First-principles data

Within LAK on r²SCAN geometries, a Ga atom (bonded to 4 O; 2.67 Å from the defect) at an O vacancy (charge +2; the missing O was bonded to 2 Ga and 1 Zn; nearest metals Ga at 2.1 Å, Ga at 2.7 Å, Zn at 2.7 Å, Ga at 3.4 Å and Zn at 3.9 Å) in amorphous InGaZnO₄ cooled from the melt at 270 K/ps (remark: such values missed their lab check; a learned potential made the glass) is found to have a quadrupole coupling C_Q of ⁷¹Ga of -23.1 MHz.